First-principles data

V<sub>3</sub>MoS<sub>5</sub>Se<sub>3</sub> (P3m1)
functional: optB86b-vdW
remark: doubtful: it includes the strain energy of another functional's geometry
ΔH<sub>f</sub>: -0.93 eV per atom

SrMo<sub>2</sub>Si<sub>2</sub>C (P4/mmm)
functional: r2SCAN
ΔH<sub>f</sub>: -0.33 eV per atom

TiHf2S4Se2 (P-3m1)
functional: r2SCAN+rVV10
ΔH<sub>f</sub>: -1.64 eV per atom

AlGe (Cm)
functional: optB86b-vdW
ΔH<sub>f</sub>: 0.05 eV per atom